Simulation summary

Formula, Method, Remark, Result
Sb-doped ZnTe (10^17.75 cm⁻³) grown at 1000 °C with an anion share of 0.2, our DFT code (r2SCAN), -, log₁₀ of the free-hole density nh in cm⁻³ 18.07; log₁₀ of the charge carried by compensating defects in e per cm³ 12.96; chemical potential excess over saturation -0.967 eV
"GaP doped to 10^18.85 cm⁻³ with magnesium, grown at 1000 °C in 10^−1 bar of hydrogen with the anion chemical potential a fraction 0.5 of the way from the anion-poor to the anion-rich limit, and subsequently annealed at 475 °C", our DFT code (r2SCAN), -, log₁₀ of the free-hole density nh in cm⁻³ 18.85; log₁₀ of the charge carried by compensating defects in e per cm³ 13.43; chemical potential excess over saturation -0.144 eV
"SnS, doped with 10^18.6 cm⁻³ Na, grown at 300 °C with anion share 1", VASP (PBEsol with hybrid band edges), -, log₁₀ of the free-hole density nh in cm⁻³ 18.64; EA − EV 0.00140 eV; chemical potential excess over saturation -0.266 eV
"GaAs doped to 10^17.6 cm⁻³ with zinc, grown at 1000 °C in 10^−2 bar of hydrogen with the anion chemical potential a fraction 0.4 of the way from the anion-poor to the anion-rich limit, and subsequently annealed at 500 °C", VASP (PBEsol with hybrid band edges), -, log₁₀ of the free-hole density nh in cm⁻³ 17.55; log10 of the solubility limit in cm⁻³ 20.13; chemical potential excess over saturation -1.26 eV
"WS2 with 17% WSe2, doped with 10^20.7 cm⁻³ Nb, grown at 1000 °C with anion share 0.9", VASP (PBEsol with hybrid band edges), -, log₁₀ of the free-hole density nh in cm⁻³ 20.70; chemical potential excess over saturation 0.128 eV
"(Be, Te)-codoped AlAs (10^17.2 and 10^19.1 cm⁻³, respectively) grown at 900 °C and an anion share of 0.1", VASP (PBEsol), an upper limit, log₁₀ of the free-hole density nh in cm⁻³ 0.0000
"Ge:Ga (N_Ga = 10^19.25 cm⁻³, T_growth = 900 °C)", VASP (PBEsol), -, log₁₀ of the free-hole density nh in cm⁻³ 19.28; log10 of the solubility limit in cm⁻³ 20.96; chemical potential excess over saturation -0.987 eV
Be-doped BP (10^16.3 cm⁻³) grown at 1100 °C with an anion share of 0.5, VASP (PBEsol with hybrid band edges), -, log₁₀ of the free-hole density nh in cm⁻³ 16.28; log10 of the solubility limit in cm⁻³ 18.90; chemical potential excess over saturation -1.02 eV
"magnesium-doped CuAlO2 containing 50 mol% CuGaO2, with a dopant concentration of 10^20.5 cm⁻³, after growth in 10^−2 bar of hydrogen at 700 °C, copper share 1 and anion share 0.6 followed by annealing at 600 °C", our DFT code (r2SCAN), "hydrogen from H2 or its compound with the anion, whichever gives it the lower chemical potential", log₁₀ of the free-hole density nh in cm⁻³ 18.90; chemical potential excess over saturation -0.550 eV
Be-doped GaAs (10^18.2 cm⁻³) grown at 600 °C with an anion share of 0.35, VASP (PBEsol with hybrid band edges), -, log₁₀ of the free-hole density nh in cm⁻³ 18.20; EA − EV 0.0202 eV; log₁₀ of the charge carried by compensating defects in e per cm³ 12.26; chemical potential excess over saturation -0.382 eV
"GaAs, doped with 10^17.5 cm⁻³ Cd, grown at 475 °C with anion share 0.4", our DFT code (r2SCAN), -, log₁₀ of the free-hole density nh in cm⁻³ 17.44; EA − EV 0.0278 eV; chemical potential excess over saturation -0.295 eV
"WSe2, doped with 10^19 cm⁻³ Nb, grown at 1100 °C with anion share 0.75", HSE06 defect energies with mass action, -, log₁₀ of the free-hole density nh in cm⁻³ 18.17; log10 of the solubility limit in cm⁻³ 21.03; chemical potential excess over saturation -1.20 eV
"Si with 45% Ge, doped with 10^20 cm⁻³ Ga, grown at 600 °C", our DFT code (r2SCAN), -, log₁₀ of the free-hole density nh in cm⁻³ 20.00; log10 of the solubility limit in cm⁻³ 20.27; chemical potential excess over saturation -0.118 eV
4H polytype of SiC containing 10^19.2 Al dopant atoms/cm³ after 1600 °C growth in a 10^−1 bar hydrogen ambient with anion share 1 followed by annealing at 1200 °C, VASP (PBEsol with hybrid band edges), "hydrogen from H2 or its compound with the anion, whichever gives it the lower chemical potential", log₁₀ of the free-hole density nh in cm⁻³ 16.80; log₁₀ of the charge carried by compensating defects in e per cm³ 15.95; chemical potential excess over saturation -0.162 eV
Nb-doped WS2 (10^19 cm⁻³) grown at 1100 °C with an anion share of 0.75, VASP (PBEsol), -, log₁₀ of the free-hole density nh in cm⁻³ 18.40; log10 of the solubility limit in cm⁻³ 20.90; chemical potential excess over saturation -1.13 eV
"GaSe, doped with 10^16.2 cm⁻³ Cd, grown at 750 °C with anion share 0.9", HSE06 defect energies in mass action, -, log₁₀ of the free-hole density nh in cm⁻³ 15.32; chemical potential excess over saturation -0.252 eV